Calculated properties

amorphous In-Ga-Zn-O (In:Ga:Zn = 1:4:1), O vacancy (charge +1; the missing O was bonded to 1 Ga and 2 Zn; nearest metals Zn at 1.6 Å, Ga at 2.0 Å, Zn at 2.2 Å, Ga at 3.2 Å and In at 3.6 Å)
functional: HSE06 on r²SCAN geometries
remark: not checked against measurements; a learned potential made the glass; this form is never the stable one in HSE06
standard deviation of the whole ESR pattern from In, Ga and H hyperfine splittings: 36.6 mT
standard deviation of the whole ESR pattern from In, Ga and H hyperfine splittings (without the nucleus that adds most): 9.1 mT
participation ratio of the spin (as a share of a cell of about 170 atoms): 0.042

amorphous InGaZnO4, O vacancy (charge +1; the missing O was bonded to 1 In, 1 Ga and 1 Zn; nearest metals Ga at 1.7 Å, Zn at 2.1 Å, In at 2.2 Å, Zn at 2.8 Å and Zn at 3.0 Å)
functional: r2SCAN
remark: not checked against measurements; a learned potential made the glass; this form is never the stable one in HSE06
standard deviation of the whole ESR pattern from In, Ga and H hyperfine splittings: 74.2 mT
standard deviation of the whole ESR pattern from In, Ga and H hyperfine splittings (without the nucleus that adds most): 35.8 mT
participation ratio of the spin (as a share of a cell of about 170 atoms): 0.047

amorphous In-Ga-Zn oxide (In:Ga:Zn = 2:1:3), O vacancy (charge +1; the missing O was bonded to 2 In, 1 Ga and 1 Zn; nearest metals In at 1.9 Å, Zn at 2.2 Å, Ga at 2.3 Å, In at 2.8 Å and Zn at 3.7 Å)
functional: LAK on r²SCAN geometries
remark: not checked against measurements; a learned potential made the glass; this form is never the stable one in HSE06
standard deviation of the whole ESR pattern from In, Ga and H hyperfine splittings: 271.2 mT
standard deviation of the whole ESR pattern from In, Ga and H hyperfine splittings (without the nucleus that adds most): 14.3 mT
participation ratio of the spin (as a share of a cell of about 160 atoms): 0.055

amorphous In-Ga-Zn-O (In:Ga:Zn = 3:1:1), O vacancy holding one H (charge 0; as H on metal; the missing O was bonded to 4 In; nearest metals In at 2.1 Å, In at 2.1 Å, In at 2.6 Å, In at 2.6 Å and In at 2.9 Å)
functional: LAK on r²SCAN geometries
remark: not checked against measurements; a learned potential made the glass; it may ionize in a larger cell; this form is never the stable one in HSE06
standard deviation of the whole ESR pattern from In, Ga and H hyperfine splittings: 478.2 mT
standard deviation of the whole ESR pattern from In, Ga and H hyperfine splittings (without the nucleus that adds most): 54.0 mT
participation ratio of the spin (as a share of a cell of about 170 atoms): 0.037

amorphous In-Ga-Zn-O (In:Ga:Zn = 1:3:6), O vacancy (charge +1; the missing O was bonded to 1 Ga and 3 Zn; nearest metals Zn at 1.8 Å, Ga at 1.8 Å, Zn at 2.4 Å, Zn at 2.7 Å and Zn at 3.3 Å)
functional: LAK on r²SCAN geometries
remark: not checked against measurements; a learned potential made the glass; this form is never the stable one in HSE06
standard deviation of the whole ESR pattern from In, Ga and H hyperfine splittings: 58.4 mT
standard deviation of the whole ESR pattern from In, Ga and H hyperfine splittings (without the nucleus that adds most): 2.5 mT
participation ratio of the spin (as a share of a cell of about 150 atoms): 0.052

amorphous In-Ga oxide (In:Ga = 1:5), O vacancy (charge +1; the missing O was bonded to 1 In and 2 Ga; nearest metals Ga at 1.5 Å, Ga at 2.5 Å, In at 2.6 Å, In at 3.4 Å and Ga at 3.6 Å)
functional: r2SCAN
remark: not checked against measurements; a learned potential made the glass; this form is never the stable one in HSE06
standard deviation of the whole ESR pattern from In, Ga and H hyperfine splittings: 132.8 mT
standard deviation of the whole ESR pattern from In, Ga and H hyperfine splittings (without the nucleus that adds most): 20.1 mT
participation ratio of the spin (as a share of a cell of about 180 atoms): 0.023

non-crystalline Ga-Zn oxide of metal composition Ga:Zn = 2:1, O vacancy (charge +1; the missing O was bonded to 3 Ga; nearest metals Ga at 1.6 Å, Ga at 1.9 Å, Ga at 2.2 Å, Zn at 3.4 Å and Ga at 3.5 Å)
functional: HSE06 on r²SCAN geometries
remark: not checked against measurements; a learned potential made the glass; this form is never the stable one in HSE06
standard deviation of the whole ESR pattern from In, Ga and H hyperfine splittings: 53.1 mT
standard deviation of the whole ESR pattern from In, Ga and H hyperfine splittings (without the nucleus that adds most): 9.7 mT
participation ratio of the spin (as a share of a cell of about 170 atoms): 0.044

non-crystalline In-Zn oxide of metal composition In:Zn = 1:1, O vacancy (charge +1; the missing O was bonded to 4 In; nearest metals In at 2.1 Å, In at 2.3 Å, In at 2.4 Å, In at 2.4 Å and Zn at 3.3 Å)
functional: LAK on r²SCAN geometries
remark: not checked against measurements; a learned potential made the glass; it may ionize in a larger cell; this form is never the stable one in HSE06
standard deviation of the whole ESR pattern from In, Ga and H hyperfine splittings: 192.9 mT
standard deviation of the whole ESR pattern from In, Ga and H hyperfine splittings (without the nucleus that adds most): 61.5 mT
participation ratio of the spin (as a share of a cell of about 160 atoms): 0.107

amorphous In-Ga-Zn-O (In:Ga:Zn = 2:1:1), interstitial H (charge 0; with a neutral H atom or a hole on O)
functional: HSE06 on r²SCAN geometries
remark: not checked against measurements; a learned potential made the glass; such forms are almost never the stable ones; some sites ionize in HSE06
standard deviation of the whole ESR pattern from In, Ga and H hyperfine splittings (mean over 5 sites): 33.7 mT
standard deviation of the whole ESR pattern from In, Ga and H hyperfine splittings (lowest of 5 sites): 21.5 mT
standard deviation of the whole ESR pattern from In, Ga and H hyperfine splittings (highest of 5 sites): 75.3 mT
scatter (1σ) of the standard deviation of the whole ESR pattern from In, Ga and H hyperfine splittings (over 5 sites): 23.3 mT

amorphous In-Ga-Zn-O (In:Ga:Zn = 1:2:1), O vacancy (charge +1)
functional: r2SCAN
remark: not checked against measurements; a learned potential made the glass; such forms are almost never the stable ones; some sites may ionize in a larger cell; some sites aren't minima in HSE06
standard deviation of the whole ESR pattern from In, Ga and H hyperfine splittings (mean over 33 sites): 191.1 mT
standard deviation of the whole ESR pattern from In, Ga and H hyperfine splittings (lowest of 33 sites): 24.6 mT
standard deviation of the whole ESR pattern from In, Ga and H hyperfine splittings (highest of 33 sites): 712.6 mT
scatter (1σ) of the standard deviation of the whole ESR pattern from In, Ga and H hyperfine splittings (over 33 sites): 182.1 mT

amorphous In-Ga-Zn oxide (In:Ga:Zn = 1:1:4), O vacancy (charge +1; the missing O was bonded to 1 In, 1 Ga and 1 Zn; nearest metals Ga at 1.7 Å, In at 2.1 Å, Zn at 2.4 Å, In at 3.5 Å and In at 3.5 Å)
functional: HSE06 on r²SCAN geometries
remark: not checked against measurements; a learned potential made the glass; it may ionize in a larger cell; this form is never the stable one in HSE06
standard deviation of the whole ESR pattern from In, Ga and H hyperfine splittings: 96.2 mT
standard deviation of the whole ESR pattern from In, Ga and H hyperfine splittings (without the nucleus that adds most): 67.2 mT
participation ratio of the spin (as a share of a cell of about 160 atoms): 0.046

non-crystalline In-Zn oxide of metal composition In:Zn = 1:3, interstitial H (charge 0; as H on metal; nearest metals Zn at 1.8 Å, Zn at 2.0 Å, In at 2.3 Å, In at 3.0 Å and Zn at 3.1 Å)
functional: LAK on r²SCAN geometries
remark: not checked against measurements; a learned potential made the glass; the structure isn't a minimum in HSE06; this form is never the stable one in HSE06
standard deviation of the whole ESR pattern from In, Ga and H hyperfine splittings: 18.9 mT
standard deviation of the whole ESR pattern from In, Ga and H hyperfine splittings (without the nucleus that adds most): 11.5 mT
participation ratio of the spin (as a share of a cell of about 150 atoms): 0.046